At the AM05 level, KBaBi [P-62m] shows a formation energy per atom of -0.76 eV/atom.